r2SCAN meta-GGA gives PdNiV [Imm2, no. 44] a modulus of rigidity of 79.6 GPa, a Young's modulus of 211 GPa, a Poisson's coefficient ν of 0.33, a crystal density of 9.37 g/cm3, a bulk modulus B of 203 GPa and an A$_{U}$ of 1.6.
r2SCAN meta-GGA predicts that In$_{3}$IrRh$_{2}$Y$_{3}$ [P-62m, no. 189] has a modulus of rigidity of 33.5 GPa, a Young's modulus of 91.1 GPa, a Poisson's coefficient ν of 0.36, a crystal density of 8.77 g/cm3, a bulk modulus B of 109 GPa and an A$_{U}$ of 0.36.
r2SCAN meta-GGA predicts that ordered CaSe$_{0.2}$S$_{0.8}$ [C2/m, no. 12] has a modulus of rigidity of 41.6 GPa, a Young's modulus of 101 GPa, a Poisson's coefficient ν of 0.22, a crystal density of 2.86 g/cm3, a bulk modulus B of 59.2 GPa and an A$_{U}$ of 0.24.
r2SCAN meta-GGA predicts that Ir4GaAl3 [P4/mmm] has a modulus of rigidity of 107 GPa, a Young's modulus of 281 GPa, a Poisson's coefficient ν of 0.31, a crystal density of 14.1 g/cm3, a bulk modulus B of 251 GPa and an A$_{U}$ of 0.20.
r2SCAN meta-GGA predicts that PtIr$_{4}$Rh$_{4}$ [I4/mmm, no. 139] has a modulus of rigidity of 185 GPa, a Young's modulus of 467 GPa, a Poisson's coefficient ν of 0.26, a crystal density of 18 g/cm3, a bulk modulus B of 324 GPa and an A$_{U}$ of 0.20.
r2SCAN meta-GGA predicts that Cu$_{3}$Zr$_{4}$ [I4/mmm, no. 139] has a modulus of rigidity of 46.6 GPa, a Young's modulus of 123 GPa, a Poisson's coefficient ν of 0.32, a crystal density of 7.25 g/cm3, a bulk modulus B of 117 GPa and an A$_{U}$ of 0.51.
r2SCAN meta-GGA gives IrFe$_{2}$Hf$_{3}$ [P4/mmm, no. 123] a modulus of rigidity of 75.1 GPa, a Young's modulus of 197 GPa, a Poisson's coefficient ν of 0.31, a crystal density of 14.3 g/cm3, a bulk modulus B of 175 GPa and an A$_{U}$ of 0.02.
r2SCAN meta-GGA predicts that Sc$_{2}$AsSe [P6$_{3}$/mmc, no. 194] has a modulus of rigidity of 59.1 GPa, a Young's modulus of 145 GPa, a Poisson's coefficient ν of 0.23, a crystal density of 4.91 g/cm3, a bulk modulus B of 89.0 GPa and an A$_{U}$ of 0.13.
As measured, FeAsO4 (monoclinic, P21/c) has a density of 4.32 g/cm³ (single crystal, specific gravity). r²SCAN+U predicts that FeAsO4 [P-1] has a modulus of rigidity of 28.6 GPa, a Young's modulus of 68.0 GPa, a Poisson's coefficient ν of 0.19, a crystal density of 3.92 g/cm3, a bulk modulus B of 23.1 GPa and an A$_{U}$ of 4.1.
r2SCAN meta-GGA gives Al$_{4}$ZnCa$_{3}$O$_{10}$ [Pca2$_{1}$, no. 29] a modulus of rigidity of 59.8 GPa, a Young's modulus of 151 GPa, a Poisson's coefficient ν of 0.26, a crystal density of 3.28 g/cm3, a bulk modulus B of 104 GPa and an A$_{U}$ of 0.08.
r2SCAN meta-GGA gives HgHf$_{2}$ [I4/mmm, no. 139] a modulus of rigidity of 55.8 GPa, a Young's modulus of 145 GPa, a Poisson's coefficient ν of 0.30, a crystal density of 14.3 g/cm3, a bulk modulus B of 123 GPa and an A$_{U}$ of 2.2.
r2SCAN meta-GGA predicts that ZnRu$_{4}$Zr$_{5}$ [P4/mmm, no. 123] has a modulus of rigidity of 81.2 GPa, a Young's modulus of 210 GPa, a Poisson's coefficient ν of 0.30, a crystal density of 8.78 g/cm3, a bulk modulus B of 171 GPa and an A$_{U}$ of 0.16.
r2SCAN meta-GGA predicts that BiPtPd$_{4}$ [C2/m, no. 12] has a modulus of rigidity of 34.8 GPa, a Young's modulus of 97.6 GPa, a Poisson's coefficient ν of 0.40, a crystal density of 14 g/cm3, a bulk modulus B of 166 GPa and an A$_{U}$ of 1.5.
r2SCAN meta-GGA gives LaNiAuSn2 [P4/nmm] a modulus of rigidity of 35.8 GPa, a Young's modulus of 95.5 GPa, a Poisson's coefficient ν of 0.34, a crystal density of 9.55 g/cm3, a bulk modulus B of 96.9 GPa and an A$_{U}$ of 0.27.
r2SCAN meta-GGA gives CsCl-type CdLu [Pm-3m, no. 221] a modulus of rigidity of 33.9 GPa, a Young's modulus of 87.3 GPa, a Poisson's coefficient ν of 0.29, a crystal density of 9.87 g/cm3, a bulk modulus B of 68.6 GPa and an A$_{U}$ of 2.0.
r2SCAN meta-GGA gives RuMgSbO$_{6}$ [P4$_{2}$nm, no. 102] a modulus of rigidity of 92.4 GPa, a Young's modulus of 239 GPa, a Poisson's coefficient ν of 0.29, a crystal density of 5.77 g/cm3, a bulk modulus B of 189 GPa and an A$_{U}$ of 2.2.